DFT results

When Y3InAl4O12 (R3) is calculated with PBEsol (remark: doubtful), the hole conductivity effective mass (directional harmonic mean) is 2.857 m_e.
We ran LDA on a 2D form of Janus SnSSe (P3m1) (layer count 1) and found that its hole conductivity effective mass (directional harmonic mean) is 0.355 m_e.
We ran LAK on trigonal SnGe2SeTe2 (P3m1) and found that its hole conductivity effective mass (directional harmonic mean) is 0.187 m_e.
When triclinic Zn4Si3GeN8 (P1) is calculated with GLLB-SC (remark: doubtful), the hole conductivity effective mass (directional harmonic mean) is 1.487 m_e.
When monoclinic Mg2ZnCdW4O16 (C2) is calculated with PBEsol, the hole conductivity effective mass (directional harmonic mean) is 2.314 m_e and the enthalpy of mixing ΔH_mix from the P2 end members MgZnW2O8 and MgCdW2O8 is 3.973 meV per atom.
When monoclinic In4GaAlP6 (Pm) is calculated with optB88-vdW, the hole conductivity effective mass (directional harmonic mean) is 0.165 m_e.
When trigonal SnGeSi2O8 (P3) is calculated with r2SCAN (remark: doubtful), the hole conductivity effective mass (directional harmonic mean) is 2.678 m_e.
When tetragonal Cs2LiAgCl4 (P4mm) is calculated with PBE+D3(BJ), the hole conductivity effective mass (directional harmonic mean) is 1.814 m_e, the shear modulus (VRH average) is 6.86 GPa, the aggregate Young's modulus Y (VRH) is 18.38 GPa, the maximum zone-centre phonon frequency ω_max of the modelled cell is 376.4 cm^-1 and the ν (Hill average) is 0.341.